- amorphous 1:3:2 indium-gallium-zinc oxide, In atom (bonded to 4 O; 2.52 Å from the defect) at interstitial H (charge -1; as H on metal; nearest metals Ga at 1.5 Å, Zn at 2.5 Å, In at 2.5 Å, Ga at 3.0 Å and Zn at 3.4 Å): DFT (r2SCAN) (remark: such values missed their lab check, which had only other elements; a learned potential made the glass; usually not the lowest form at this charge) C_Q(¹¹⁵In) 231 MHz, quadrupolar asymmetry parameter η_Q 0.56
- amorphous 4:2:3 indium-gallium-zinc oxide, In atom (bonded to 5 O; to 6 O without the defect; 2.27 Å from the defect) at an O vacancy (charge +2; the missing O was bonded to 2 In, 1 Ga and 1 Zn; nearest metals Zn at 2.0 Å, In at 2.3 Å, In at 2.4 Å, Ga at 2.5 Å and Ga at 2.7 Å): HSE06 on r²SCAN geometries (remark: such values missed their lab check, which had only other elements; a learned potential made the glass) C_Q(¹¹⁵In) 384 MHz